Calculated properties

CuRh2Ta [Fm-3m] was studied in HISS+SOC, where its density of states within about 0.2 eV of the Fermi level equals 0.138 states/eV per atom.
FeHf4 [I4/m] (under 6 GPa) was studied in HSE06, where its density of states within about 0.2 eV of the Fermi level equals 0.779 states/eV per atom and its largest spin moment on one atom equals 1.667 μB.
Zr2As [P-62m] (on the lattice of Ti2As) was studied in HSE06 (remark: doubtful: the average over energy may be far from the value at the Fermi level itself, and can even change the other way), where its density of states within about 0.2 eV of the Fermi level equals 0.360 states/eV per atom.
NbHfSi2C4 [P3m1] ((0001)-plane biaxial strain: -0.75%) was studied in HSE06, where its density of states within about 0.2 eV of the Fermi level equals 0.340 states/eV per atom, its energy relative to the unstrained cell equals 1.633 meV/atom and its mean in-plane stress, positive in tension equals -2.810 GPa.
Within r2SCAN+SOC, Ru5TaSi4 [P4/mmm] ((110)-plane biaxial strain: +1.5%) is found to have a density of states within about 0.2 eV of the Fermi level of 0.361 states/eV per atom and a mean in-plane stress, positive in tension of 5.163 GPa.
Within optB88-vdW, Ru2Nb2CN [Imm2] is found to have a density of states within about 0.2 eV of the Fermi level of 0.777 states/eV per atom.
Ag5ZrO3 [P31m] was studied in r²SCAN, where its density of states within about 0.2 eV of the Fermi level equals 0.145 states/eV per atom, its shear modulus (Hill average) equals 11.56 GPa, its Young's modulus (Hill average) equals 33.16 GPa, its elastic constant C11 equals 102.8 GPa, its elastic constant C12 equals 71.74 GPa and its elastic constant C13 equals 67.85 GPa.
Within r2SCAN+D3(BJ), Zn2AgBa [Fm-3m] is found to have a density of states within about 0.2 eV of the Fermi level of 0.835 states/eV per atom and a mean Fermi velocity of 4.433 10⁵ m/s.
Mo5Hf [P4/mmm] was studied in HISS+SOC, where its density of states within about 0.2 eV of the Fermi level equals 0.397 states/eV per atom.
Al4CuAg2Ir [P3m1] (-1.6% [11-20] uniaxial strain) was studied in HSE06, where its density of states within about 0.2 eV of the Fermi level equals 0.182 states/eV per atom, its energy relative to the unstrained cell equals 1.729 meV/atom and its uniaxial stress, positive in tension equals -1.941 GPa.
VInO2 [R-3m] was studied in HSE06, where its density of states within about 0.2 eV of the Fermi level equals 0.033 states/eV per atom, its spin polarisation near the Fermi level equals -25.08 %, its shear modulus (Hill average) equals 48.26 GPa, its Young's modulus (Hill average) equals 130.7 GPa, its elastic constant C11 equals 196.5 GPa and its elastic constant C12 equals 135.0 GPa.
ZnPtSr2 [R3m] was studied in OFR2, where its density of states within about 0.2 eV of the Fermi level equals 0.578 states/eV per atom and its mean Fermi velocity equals 4.925 10⁵ m/s.
SnAgSb2 [Cmmm] was studied in HSE06 (remark: doubtful), where its density of states within about 0.2 eV of the Fermi level equals 0.396 states/eV per atom.
Within LDA+SOC, PbGeTe4 [I422] ((001)-plane biaxial strain: +1%) is found to have a density of states within about 0.2 eV of the Fermi level of 0.207 states/eV per atom.
Ni2TiSi2 [I4/mmm] was studied in r2SCAN+rVV10, where its density of states within about 0.2 eV of the Fermi level equals 0.729 states/eV per atom.
Within SOGGA, CdMg3 [Fm-3m] (in the unit cell of Mg3Nd) is found to have a density of states within about 0.2 eV of the Fermi level of 0.426 states/eV per atom and a mean Fermi velocity of 12.43 10⁵ m/s.